Calculated properties

gas-phase dissociation Y(NEtMe)2(OH)⁻ → Y(NEtMe)2 + OH⁻ by ωB97M-V//ωB97X-D3(BJ) (remark: not checked against measurements) => energy change on dissociation at 0 K 4.05 eV
InGaZnO4 with an amorphous structure, O atom (bonded to 1 In and 3 Zn; 3.87 Å from the defect) at an O vacancy (charge +2; the missing O was bonded to 3 In; nearest metals In at 2.1 Å, In at 2.2 Å, In at 2.4 Å, Ga at 3.2 Å and In at 3.3 Å) by DFT (r2SCAN) (remark: not checked against measurements; a learned potential made the glass; without the cell's charged background, about 0.2 eV higher per unit of positive charge; with the core hole its sign may differ) => initial-state oxygen 1s core-electron binding energy minus its mean value in the film without defects 0.45 eV, initial-state O 1s core-level shift (CLS) from the same atom's binding energy in the pristine structure 0.12 eV